{"compound": "Ba2CoZnN", "space_group": "P4/mmm, #123", "method": "HSE06", "lowest ω_opt(Γ) (< 0 if imaginary) [cm⁻¹]": 38.13}
{"compound": "MgAlAsSe", "space_group": "R3m", "method": "PBEsol", "lowest ω_opt(Γ) (< 0 if imaginary) [cm⁻¹]": 58.55}
{"compound": "Nb2WAl", "space_group": "P4/mmm, #123", "method": "PET-MAD-S 1.6 (machine-learned potential)", "lowest ω_opt(Γ) (< 0 if imaginary) [cm⁻¹]": 127.4}
{"compound": "Ca4Sn3O10", "space_group": "I4/mmm, #139", "method": "MACE-MPA-0 (machine-learned potential)", "lowest ω_opt(Γ) (< 0 if imaginary) [cm⁻¹]": -135.6}
{"compound": "TaPtCoZn", "space_group": "F-43m, #216", "method": "PET-OMat-S (machine-learned potential)", "remark": "not the ground state", "lowest ω_opt(Γ) (< 0 if imaginary) [cm⁻¹]": 143.4}
{"compound": "Ge3Si", "space_group": "P21/m", "system": "+2% biaxial strain in the (001) plane", "method": "PBEsol", "lowest ω_opt(Γ) (< 0 if imaginary) [cm⁻¹]": 52.47}
{"compound": "silver antimony sulfide", "space_group": "P4mm, #99", "method": "r²SCAN", "lowest ω_opt(Γ) (< 0 if imaginary) [cm⁻¹]": -86.92}
{"compound": "W2Al3C5", "space_group": "R-3m", "method": "PET-OMat-S (machine-learned potential)", "lowest ω_opt(Γ) (< 0 if imaginary) [cm⁻¹]": 67.45}
{"compound": "TiCrN", "space_group": "P4/nmm", "method": "SevenNet-l3i5 (machine-learned potential)", "lowest ω_opt(Γ) (< 0 if imaginary) [cm⁻¹]": -74.55}
{"compound": "TaPt7", "space_group": "C2/m, #12", "method": "SevenNet-l3i5 (machine-learned potential)", "lowest ω_opt(Γ) (< 0 if imaginary) [cm⁻¹]": 63.04}
{"compound": "AgHgPS2O2", "space_group": "C2, #5", "method": "SG4", "lowest ω_opt(Γ) (< 0 if imaginary) [cm⁻¹]": 28.23}
{"compound": "CdHg5S2Te4", "space_group": "P3m1, #156", "method": "PBEsol", "lowest ω_opt(Γ) (< 0 if imaginary) [cm⁻¹]": 15.05}
{"compound": "ordered In0.5Ga0.5Sb", "space_group": "P4/mmm, #123", "method": "PET-OMat-S (machine-learned potential)", "lowest ω_opt(Γ) (< 0 if imaginary) [cm⁻¹]": -33.98}
{"compound": "wurtzite magnesium telluride", "space_group": "P6_3mc, #186", "method": "MACE-MPA-0 (machine-learned potential)", "lowest ω_opt(Γ) (< 0 if imaginary) [cm⁻¹]": 36.44}
{"compound": "AgPd4Sn", "space_group": "F-43m, #216", "method": "PBEsol", "lowest ω_opt(Γ) (< 0 if imaginary) [cm⁻¹]": -64.84}
{"compound": "Ca2BiI", "space_group": "P3m1, #156", "method": "PBEsol", "lowest ω_opt(Γ) (< 0 if imaginary) [cm⁻¹]": 46.51, "one-third of the trace of the high-frequency dielectric tensor": 6.407, "static refractive index n(0) averaged over directions": 2.531}
{"compound": "Ta5V4Co", "space_group": "P4/mmm, #123", "method": "PET-OMat-S (machine-learned potential)", "lowest ω_opt(Γ) (< 0 if imaginary) [cm⁻¹]": 35.58}
{"compound": "LiCu2SbS4", "space_group": "I-42m, #121", "method": "PET-MAD-S 1.6 (machine-learned potential)", "lowest ω_opt(Γ) (< 0 if imaginary) [cm⁻¹]": 76.54}
{"compound": "Ba2CaWO6", "space_group": "Fm-3m", "method": "MACE-MPA-0 (machine-learned potential)", "lowest ω_opt(Γ) (< 0 if imaginary) [cm⁻¹]": -90.01}
{"compound": "Co3Ni2Cu", "space_group": "P4mm, #99", "method": "PET-OMat-S (machine-learned potential)", "lowest ω_opt(Γ) (< 0 if imaginary) [cm⁻¹]": 101.7}
{"compound": "CrCuPd6", "space_group": "P4/mmm, #123", "method": "MACE-MPA-0 (machine-learned potential)", "remark": "not the ground state", "lowest ω_opt(Γ) (< 0 if imaginary) [cm⁻¹]": 68.25}
{"compound": "Cd4SSe2Te", "space_group": "I-42m, #121", "method": "PET-MAD-S 1.6 (machine-learned potential)", "lowest ω_opt(Γ) (< 0 if imaginary) [cm⁻¹]": 39.38}
{"compound": "TiNbMoCo", "space_group": "Imm2", "method": "PET-OMat-S (machine-learned potential)", "lowest ω_opt(Γ) (< 0 if imaginary) [cm⁻¹]": 133.8}
{"compound": "Hf5CN4", "space_group": "R-3m, #166", "method": "MACE-MPA-0 (machine-learned potential)", "lowest ω_opt(Γ) (< 0 if imaginary) [cm⁻¹]": 70.55}
{"compound": "C8H7BrO2Ru", "space_group": "P-1, #2", "system": "P = 2 GPa", "method": "rVV10", "lowest ω_opt(Γ) (< 0 if imaginary) [cm⁻¹]": 49.04}
{"compound": "Ba2PtNi3", "space_group": "R-3m, #166", "method": "PBEsol", "lowest ω_opt(Γ) (< 0 if imaginary) [cm⁻¹]": 64.21}
{"compound": "LiTaSe2", "space_group": "P63/mmc", "system": "on the lattice of LiTaS2", "method": "SevenNet-0 (machine-learned potential)", "lowest ω_opt(Γ) (< 0 if imaginary) [cm⁻¹]": 44.93}
{"compound": "UNi4Al", "space_group": "F-43m", "system": "+2% biaxial strain in the (001) plane", "method": "PBEsol", "lowest ω_opt(Γ) (< 0 if imaginary) [cm⁻¹]": -52.79}
{"compound": "ScMnNS", "space_group": "P4/mmm, #123", "method": "PBEsol", "lowest ω_opt(Γ) (< 0 if imaginary) [cm⁻¹]": -179.6, "optical reflectance for 589 nm light [%]": 32.87, "index of refraction n for 589 nm light": 2.351, "589 nm extinction coefficient": 1.667, "index of refraction n for 193 nm light": 1.842, "193 nm extinction coefficient": 1.745}
{"compound": "NaBaHgSb", "space_group": "F-43m, #216", "method": "LDA", "lowest ω_opt(Γ) (< 0 if imaginary) [cm⁻¹]": 61.47}
{"compound": "FeIrNiAl", "space_group": "Pmmm", "method": "PBEsol", "lowest ω_opt(Γ) (< 0 if imaginary) [cm⁻¹]": 135.3}
{"compound": "ordered WTe0.25S1.75", "space_group": "R3m, #160", "method": "GFN1-xTB (tight binding)", "remark": "doubtful: it relaxed to a cell whose proportions differ from the given one's by over 8%", "lowest ω_opt(Γ) (< 0 if imaginary) [cm⁻¹]": 102.0}